Computed values

Task: estimate the r2SCAN ΔSCF on r2SCAN+rVV10 geometries result for a Mo atom (in F4Mo; bonded to 4 F, and to 2 O of the surface) of the adsorbed product of the step O-H* + O-MoF5* → (O)2MoF4* + HF (earlier: MoF6 binds at O-H and loses F as HF) on amorphous InGaZnO4 with 6.9 OH per nm² (coverage 0.86 per nm²) (remark: its lab check passed, but had no case like this; one small patch, and a learned potential made the glass; the surface is metastable, as it has a lower form; its calibration, in a metal, may not carry over; the product may have lower forms; less sure, as electrons probably drifted into a level that the hole pulls down; functionals disagree widely; less sure for a transition metal in a compound).
Answer: Mo 3d5/2 core-level binding energy (CLBE, from the surface's pre-adsorption vacuum level, aligned to one measured peak) 238.60 eV

Task: estimate the PBEsol ΔSCF on r2SCAN+rVV10 geometries result for a surface Mo atom (bonded to 10 Mo, and to Mo of the adsorbate; 0.1 Å above the adsorbate-free surface's top heavy atom) beside intact adsorbed Mo(C6H6)2 on bare Mo(110) slab (surface coverage 0.89 nm⁻²) (remark: its lab check passed, but had no case like this; partly dissociated, with a bond stretched by over 18%).
Answer: Mo 3d5/2 core-level binding energy relative to EF (calibrated against one experimental peak) 227.70 eV and EB(Mo 3d5/2) − EB(substrate Mo 3d5/2) -0.19 eV